Simulation summary

compound  symmetry  functional  energy of formation [eV/atom]
CsZnPS4  I-4  r2SCAN+rVV10  -0.87
β-silver sulfobromide  -  r2SCAN+rVV10  -0.16
BaGe<sub>3</sub>  I4/mmm, No. 139  r2SCAN  -0.33
GeC4  I41/a  r2SCAN  0.69
CsCu<sub>2</sub>S<sub>2</sub>  P4/mbm, No. 127  r2SCAN+rVV10  -0.63
HfReSi  P-62m, No. 189  r2SCAN  -0.84
Ca<sub>3</sub>Al<sub>2</sub>As<sub>4</sub>  Pnnm, No. 58  r2SCAN+rVV10  -1.15
Sb<sub>2</sub>(AsO<sub>4</sub>)(PO<sub>4</sub>)  P2<sub>1</sub>/m, No. 11  r2SCAN  -1.70
BiBr<sub>2</sub>F  Immm, No. 71  vdW-DF-cx  -1.26
KSb(BO<sub>3</sub>)<sub>2</sub>  R-3, No. 148  r2SCAN  -2.22
Ti<sub>4</sub>NiH<sub>5</sub>  P-4m2, No. 115  r2SCAN  -0.47
LaBeN<sub>2</sub>  Immm, No. 71  r2SCAN  -1.11